Calculated properties

gas-phase ion-pair formation e⁻ + YCl2(OiPr) → YCl2⁻ + OiPr⁺ (rearranged) + e⁻ by CCSD(T)//ωB97X-D3(BJ) (remark: not checked against measurements) -> thermochemical threshold energy at 0 K 9.28 eV
[La(C2HO4)(H2O)7]2+ in water, capped square antiprismatic, singlet, ligand bound by 2 carboxyl O, protonated at carboxyl O; ligand, in any protonation state: oxalate by B3LYP-D4/C-PCM with no outer waters -> highest harmonic wavenumber 3844 cm-1
near-interfacial O_i defect in the a-HfO2/single-layer MoS2 heterostructure, 3.7 Å into the amorphous HfO2 from interface 2, bonded to 1 Hf + 1 O at charge +1, bonded to 3 Hf at charge -2 by HSE06+D3(BJ) (remark: one site in one model; the defect moves or rebonds away from this site) -> net spin moment (charge state 0) 0.00 μB, length of the O atom's shortest bond, to Hf (charge state 0) 1.932 Å, intrinsic atomic orbital (IAO) charge of the O atom (charge state 0) -0.72 e
anatase O2Ti in I41/amd, No. 141, Ni at the Ti position, net spin 0 μB at charge 0 and 1 μB at charge -1 by DD-r²SCAN (remark: the same atoms are lower as another defect) -> mass-weighted displacement ΔQ between the charge states (0/-1) 1.35 amu^½ Å, largest displacement of an atom between the charge states (0/-1) 0.10 Å
Al7GaN8 in Cm, No. 8, Br at the N position, an ordered alloy, on the 4b site with 3 Al + 1 Ga neighbours at a mean 1.90 Å by r2SCAN -> unpaired electrons (charge +1) 1, local moment on the Br atom (charge +1, in its PAW sphere) 0.00 μB
amorphous Ta2O5 with 4.7 OH per nm², N atom (in C12H29N3Ta; bonded to C and Ta) of the adsorbed product of the step O-H* + Ta(NtBu)(NEt2)3 → O-Ta(NtBu)(NEt2)2* + HNEt2, coverage 0.79 per nm² by PBEsol ΔSCF on r²SCAN+rVV10 geometries (remark: its lab check passed, but had no case like this; one small patch, and a learned potential made the glass; the surface is metastable, as it has a lower form; the product may have lower forms) -> core-level N 1s binding energy (from the vacuum level of the adsorbate-free surface, calibrated to one measured line) 400.66 eV
wurtzite GaN in P63mc, Ca on Ga's site next to a vacancy of Ga, net spin 2 μB at charge -2 and 1 μB at charge -3 by HSE06 (remark: one charge is never the lowest (negative U); the pair isn't bound at some charges) -> mass-weighted displacement ΔQ between the charge states (-2/-3) 1.69 amu^½ Å, largest displacement of an atom between the charge states (-2/-3) 0.11 Å
gaseous Mo(NCMe)2, name: bis(acetonitrile)molybdenum by B2GP-PLYP-D3(BJ)//ωB97X-D3(BJ) (remark: not checked against measurements; spin-contaminated) -> anion vertical detachment energy 1.90 eV